Computed values

crystal & space group & case & theory & result \\
\hline
Al$_2$As$_5$Ga$_3$ & I$\bar{4}$m2, tetragonal & Zn at the Ga position (site 2 of 2), site fraction 1/9 & r2SCAN & unit cell dimension a 3.998 angstrom; c-axis lattice parameter 28.50 angstrom; average bond length at the dopant site (4 nearest neighbors) 2.441 angstrom; relative change in volume per atom -0.159 % \\
Al$_4$CoRuSc$_3$ & P$\bar{6}$, hexagonal & - & PBEsol & electronic density of states near the Fermi level (within about 0.4 eV) 0.588 states/eV per atom \\